Calculated properties

| Formula | Symmetry | Case | Functional | Result |
|---|---|---|---|---|
| ZrTi2Te6 | P-31m | - | DFT-LDA | lowest zone-centre optic mode frequency (negative when imaginary) 82.18 cm^-1 |
| cubic ZrPd2Cd | Fm-3m, No. 225 | keeping the ZrPd2In lattice | sX-LDA | theoretical bandgap 0.00 eV |
| rhombohedral Mg3BeSTe3 | R3m, No. 160 | - | B3LYP | single-crystal elastic constant C33 79.89 GPa; single-crystal elastic constant C44 18.74 GPa; Poisson's ratio νH in the Hill approximation 0.291; longitudinal acoustic velocity (polycrystalline average) 4.444 km/s; transverse wave speed cT in a polycrystalline solid 2.412 km/s; Debye characteristic temperature from elastic data 262.2 K |
| tetragonal SrPbMo2O8 | I-4, No. 82 | - | PET-OMat-S (machine-learned potential) | average volume per atom 15.3 Å³ per atom |